Task: estimate the DFT (LDA) result for monoclinic NbFeO2Se2 (P2/m).
Answer: total magnetic moment per atom 0.5 μB/atom

Q: What does LDA+U give for trigonal GaAlFeF9 (P3m1)?
A: The total magnetic moment per atom is 0.4 μB/atom.